Task: estimate the HSE06+D3(BJ) result for NdOI (P4/nmm).
Answer: maximum atom-resolved spin moment 2.838 μ_B

Q: What does DFT (PBEsol) give for Bi substituting for Te in Sr2OTe (P4/nmm) (1 in 8) (remark: doubtful: differences from other cells or methods may come from unequal k-meshes, smearings or other settings)?
A: The maximum atom-resolved spin moment is 0.447 μ_B.